Q: What does r2SCAN meta-GGA give for an H atom (of a hydroxyl; nearest O at 0.970 and 2.34 Å; its O has Ga at 1.89 Å (which has 5 O), Ga at 1.94 Å (3 O)) at interstitial H (charge -1; as a hydroxyl; nearest metals Ga at 2.4 Å, Ga at 2.4 Å, Zn at 2.9 Å, Ga at 2.9 Å and Ga at 3.3 Å) in a-Ga-Zn-O (cation ratio Ga:Zn = 5:1) (remark: such values missed their lab check, which had only other elements; a learned potential made the glass; metals trap two of the electrons, and in HSE06 such forms are almost never as stable as charge +1)?
A: The ²H quadrupolar coupling constant (C_Q) is 0.287 MHz and the quadrupolar asymmetry parameter ηQ is 0.07.

Q: What does ωB97M-V//ωB97X-D3(BJ) give for dissociative electron capture by IrF₃(OH) in the gas phase giving IrF₃ + OH⁻ (remark: not checked against measurements)?
A: The thermochemical threshold at 0 K is 1.43 eV.

Q: What does r2SCAN+rVV10 give for the reaction C5H9O2* + H2O → tBuCOOH + OH* at a full inhibitor layer of pivalic acid (bound by tBuCOOH + NH2* → C5H9O2* + NH3; 3.4 per nm²) on amorphous Si₃N₄ with surface densities of 4.3 NH₂ and 4.3 NH per nm² (1.16 nm² cell) (remark: its edge-sharing tetrahedra may be unusually reactive; one patch of a glass that a learned potential made; the slab has a lower form)?
A: The bond distance of the new O-Si bond in the final state is 1.64 angstrom.

Q: What does transition-state theory on r2SCAN+rVV10 (no better than guessing on published processes) give for the initial uptake of tetrakis(ethylmethylamido)hafnium after the inhibitor (dimethylamino)trimethylsilane (100 Pa; a layer with a one-molecule gap in each cell wherever it stays) on bare Cu(111) versus amorphous SiO2 with 4.1 OH per nm² (precursor at 10 Pa) (remark: this method missed its lab check on sticking probabilities; first steps on ideal surfaces, not a film's selectivity; one patch of a glass that a learned potential made; the slab has a lower form; this approach missed its lab check on selectivity; uptake on Cu(111) may be too high; uptake on SiO2 is rough)?
A: The log10 of the relative uptake rate on Cu(111) versus SiO₂ at 150 °C is 7.2 and the log10 of the relative uptake rate on Cu(111) versus SiO₂ at 250 °C is 8.1.

Task: estimate the a collision-limit estimate on r2SCAN-D4//PBE0-D3(BJ) with Lindemann falloff result for the gas-phase reaction Co(iPr-dad)2 → Co(iPr-dad) + iPr-dad (iPr-dad: 1,4-diisopropyl-1,4-diazabutadiene) (remark: not checked against measurements; a ground state's spin is unsure).
Answer: upper bound on the rate constant as log10(k/s⁻¹), 300 °C, 100 Pa N₂ -8.6

Q: What does r2SCAN on PBEsol geometries give for anti-site disordering in RhAl (rhodium aluminide) (space group Pm-3m, #221) (long-range order parameter 0.51, where 1 is ordered and 0 random) (remark: the lattice partly rebuilt itself on relaxing; a cell changed shape, which a film might not allow; not fully relaxed)?
A: The approximate relative contribution of rhodium to the PDOS at EF is 96 % and the approximate relative contribution of aluminum to the PDOS at EF is 4 %.

Task: estimate the DD-r2SCAN result for B on Si's site next to interstitial O in 4H-SiC (space group P63mc) (in its lowest form at each charge) (remark: not checked against measurements).
Answer: charge-state transition level (0/1−) referenced to the VBM 1.27 eV, pressure coefficient of the (0/-1) transition level relative to the valence band maximum -15 meV/GPa and d(EC − ET)/dp, 0/-1 level 18 meV/GPa

Q: What does r2SCAN+rVV10 give for Ti-doped Pbcn Hf₀.₅Zr₀.₅O₂ (6.25 cat.% Ti) (clamped to the polar phase's (001) plane at 0% biaxial strain, in its own lowest orientation, one quasi-random Hf15Zr15Ti2O64 cell)?
A: The volume/cation is 36.72 Å³ and the mean biaxial stress (tension positive) is 5.4 GPa.